{"compound": "ordered Sn0.25Ge0.375Si0.375", "space_group": "P3m1", "system": "In_Ge (site 3 of 3), substituted fraction x = 1/12", "method": "r2SCAN+D3(BJ)", "remark": "doubtful", "net spin magnetisation per cell [μ_B]": 0.404, "highest spin moment of any atom [μ_B]": 0.024}